Simulation summary

Si(100)-(2×1), with one H on each dimer atom, after adsorbing 3.4 HCl per nm², reaction HCl(g) → HCl(surface, split or whole), 1.18 nm² cell
functional: r²SCAN+rVV10
remark: this method missed its lab check on metals; a rebuilt layer, which a real surface needn't reach
coverage-averaged reaction energy, 0 → this coverage: -0.96 eV
average reaction energy from 2.5 per nm² to this coverage: -0.86 eV